Within GGA-PBEsol, interstitial Ta in 4H-SiC (P63mc) (4H polytype, charge +3) (remark: from a small supercell, whose images affect the defect strongly) is found to have a minimum tantalum–carbon separation r_min of 1.93 Å, a k_stretch(Ta–C) for the nearest C of 21.2 eV/Å², a Ta–C distance (2nd to 3rd nearest C atoms) of 2.18 Å, a Ta–C stretching force constant for the 2nd to 3rd nearest C atoms of 10.8 eV/Å², a minimum tantalum–silicon separation r_min of 2.29 Å and a k_stretch(Ta–Si) for the nearest Si of 16.2 eV/Å².